compound & space group & system & functional & remark & result \\
\hline
Ba2GeO2Te2 & No. 11 & (110)-oriented surface, d_slab = 9.3 Å & HSE12s & - & ionization energy 3.5 eV \\
LuScB2O6 & R-3 & neutral Lu vacancy, 40-atom cell & DFT (r2SCAN) & - & average outward relaxation of the first-neighbor shell around the defect 0.134 angstrom; maximum change in position of a host atom 0.138 angstrom \\
Ta3WRu2 & - & (101)-oriented film, thickness ≈ 9 Å, indexed as {310} in the underlying cubic cell, Pt substituted for the outermost Ru & DFT (PBEsol) & - & near-Fermi-level density of states (DOS, window half-width ≈ 0.2 eV) 0.839 states/eV per atom \\
Zr2Ta3Ir & No. 194 & (10-10)-oriented surface, d_slab = 9.5 Å & DFT (PBEsol) & - & surface energy γ 2.6 J/m^2 \\
AgHgSI & No. 19 & substitutional Br impurity at the I site (Br_I), sublattice concentration 1/8 & DFT (r2SCAN) & - & lattice constant a 7.132 angstrom; b lattice parameter 7.764 angstrom; length of lattice vector c 8.594 angstrom; doped-site bond distance d_avg, averaged over the 2 nearest neighbours 2.728 angstrom; ΔV_atom/V_atom -1.022 % \\
SrHfSb2 & No. 166 & (11-20)-oriented surface, d_slab = 6.3 Å & DFT (PBEsol) & - & near-Fermi-level density of states (DOS, window half-width ≈ 0.2 eV) 0.942 states/eV per atom \\
ZrRuAl & No. 63 & - & hybrid DFT (HSE06) & - & near-Fermi-level density of states (DOS, window half-width ≈ 0.2 eV) 0.414 states/eV per atom \\
Zr2PtNi2 & P4/mbm & - & hybrid DFT (HSE06) & - & near-Fermi-level density of states (DOS, window half-width ≈ 0.4 eV) 0.464 states/eV per atom \\
Co2AgCu2Al5 & Cm & - & EAM (force field) & doubtful: it relaxed to a cell whose proportions differ from the given one's by over 8% & atomic volume 16 Å3/atom \\
antifluorite Na2Se & - & - & DFT (PBEsol) & - & theoretical largest energy gap near the Fermi level 2.009 eV; theoretical HOMO-LUMO energy gap ΔE_HL 2.009 eV \\
Sc2Ag2SnS6 & C2/m & neutral S-on-Ag antisite, 33-atom cell, from the pure elements & DFT (r2SCAN) & - & ΔE_f 1.8 eV \\
Ge2C & No. 141 & neutral interstitial Ge (Ge_i), C-rich environment, 30 atoms per supercell & r2SCAN+rVV10 & doubtful: it includes the strain energy of another functional's geometry & ΔE_f 1.9 eV \\
GaAlSe3 & - & neutral Al-on-Ga antisite defect (Al_Ga) in a sheet, 60-atom simulation cell & DFT (r2SCAN) & - & distance between the outermost atomic planes 7.194 angstrom; average outward relaxation of the first-neighbor shell around the defect -0.015 angstrom; maximum change in position of a host atom 0.041 angstrom \\
CrPd3Cu3 & No. 176 & (0001)-oriented surface, d_slab = 4.4 Å & DFT (r2SCAN) & not the ground state & near-Fermi-level density of states (DOS, window half-width ≈ 0.2 eV) 0.710 states/eV per atom; spin polarization near E_F 50.51 %; largest atomic spin magnetic moment 3.660 μB \\
Hf2TiSe2Te4 & - & neutral Ti-on-Te antisite defect (Ti_Te) (next to 3 Hf) in a sheet, 27-atom simulation cell & DFT (PBEsol) & - & near-Fermi-level density of states (DOS, window half-width ≈ 0.4 eV) 0.579 states/eV per atom \\
Sr3Nb4O12 & Im-3 & Ta substituting for Nb, 1 in 8 & DFT (PBEsol) & - & near-Fermi-level density of states (DOS, window half-width ≈ 0.4 eV) 0.174 states/eV per atom \\
D03 Fe3Ga & - & substitutional Bi impurity at the Ga site (Bi_Ga), sublattice concentration 1/8 & BEEF-vdW & - & near-Fermi-level density of states (DOS, window half-width ≈ 0.4 eV) 0.949 states/eV per atom; spin polarization near E_F -45.72 %; total spin magnetic moment of the cell 52.74 μB; largest atomic spin magnetic moment 2.500 μB \\
NbPd & No. 123 & (110)-oriented surface, d_slab = 5.9 Å & DFT (r2SCAN) & - & work function Φ 4.3 eV \\
In2Al5P3As4 & No. 160 & substitutional Sb impurity at the As site (Sb_As) (site 3 of 4), sublattice concentration 1/12 & SOGGA11 & - & theoretical largest energy gap near the Fermi level 0.812 eV; theoretical HOMO-LUMO energy gap ΔE_HL 0.812 eV \\
Sn4GeTe5 & No. 166 & (11-20)-oriented surface, d_slab = 6.6 Å & mBEEF & doubtful: the cells may differ in a second way, such as a distortion that only some of them made, so their differences needn't come from the stated change & theoretical E_g 0.2 eV \\
Zr4PtCu & No. 123 & (110)-oriented surface, d_slab = 7.0 Å & DFT (PBEsol) & - & near-Fermi-level density of states (DOS, window half-width ≈ 0.2 eV) 1.417 states/eV per atom \\
MgAg3ZnGa & P21/m & (001) surface, 8.9 Å film & hybrid DFT (HSE06) & doubtful & work function Φ 4.0 eV \\
LaZr2Ga2 & No. 139 & - & DFT (r2SCAN) & - & atomic volume 24 Å3/atom \\
Pd5Ag & No. 123 & neutral Pd-site vacancy (V_Pd) (site 3 of 3), 54-atom simulation cell & DFT (r2SCAN) & - & near-Fermi-level density of states (DOS, window half-width ≈ 0.4 eV) 1.345 states/eV per atom \\
Pt8SeS7 & No. 1 & - & hybrid DFT (HSE06) & - & mean Se–neighbor distance (4 nearest neighbors) 2.414 angstrom \\
IrCo9 & No. 187 & substitutional Ni impurity at the Co site (Ni_Co) (site 4 of 5), doped with 2.78% nickel & DFT (r2SCAN) & - & near-Fermi-level density of states (DOS, window half-width ≈ 0.4 eV) 0.840 states/eV per atom; spin polarization near E_F -58.38 %; total spin magnetic moment of the cell 65.2 μB; largest atomic spin magnetic moment 1.974 μB \\
Mo2Pd3 & I4/mmm & - & PET-OMat-S (machine-learned potential) & without LO-TO splitting & highest-frequency Γ mode without LO–TO splitting 215 cm⁻¹ \\
TaPtSe3Te & No. 8 & substitutional Nb impurity at the Ta site (Nb_Ta), doped with 25% niobium & r2SCAN+rVV10 & - & near-Fermi-level density of states (DOS, window half-width ≈ 0.4 eV) 0.460 states/eV per atom \\
LaSb & P4/mmm & (110) surface, 14.6 Å film & r2SCAN+rVV10 & doubtful & near-Fermi-level density of states (DOS, window half-width ≈ 0.2 eV) 0.400 states/eV per atom \\
Pd2Au7 & P-31m & - & HISS & - & near-Fermi-level density of states (DOS, window half-width ≈ 0.4 eV) 0.239 states/eV per atom \\
Ag3PtCu2Al10 & No. 38 & - & MACE-MPA-0 (machine-learned potential) & - & atomic volume 16 Å3/atom \\
Sc5C & No. 166 & (11-20)-oriented surface, d_slab = 8.1 Å & hybrid DFT (HSE06) & - & theoretical E_g 0.0 eV \\